First-principles data

Compound; Symmetry; System; Functional; Result
orthorhombic CaAl2Te4; Cccm; -; AM05; electron effective mass 0.31 m_e
tetragonal TiRhPtIn; I-4m2; same cell size and shape as ScRhPtIn; r2SCAN; "density of states within about 0.2 eV of the Fermi level 0.688 states/eV per atom; mean Fermi velocity 2.260 10⁵ m/s; Drude plasma energy (mean over directions) 2.377 eV; Drude plasma energy (along c) 3.136 eV; resistivity times mean free path, ρλ (mean over directions) 27.66 10⁻¹⁶ Ω m²; resistivity times mean free path, ρλ (along c) 19.10 10⁻¹⁶ Ω m²"
MoRu3Al2; P4/mmm; on the lattice of MoRu3Si2; r2SCAN; lowest optical phonon at the zone centre (negative if imaginary) 133.8 cm⁻¹
trigonal CdZn3Se3Te; P3m1; uniaxial [11-20] strain of +1.5%; PBEsol+U; volume 25.3 Å³/atom